DFT results

DD-RSH-CAM predicts that P on Mg's site in Mg3CdTe4 (P-43m) (an ordered alloy) has a P–Te nearest-neighbour bond length for charge +3 of 2.50 Å, a displacement of P from the lattice site in charge state +3 of 0.03 Å, a P–Te nearest-neighbour bond length for charge +2 of 2.60 Å, a displacement of P from the lattice site in charge state +2 of 0.02 Å, a P–Te nearest-neighbour bond length for charge +1 of 2.69 Å and a displacement of P from the lattice site in charge state +1 of 0.01 Å.